Calculated properties

compound  symmetry  functional  remark  ΔH_mix relative to Sc2Si2O7 (C2/m) and Sc2Ti2O7 (C2/m) [meV per atom]
Sc2TiSiO7  Cm  WC  doubtful: it includes the strain energy of another functional's geometry  7.321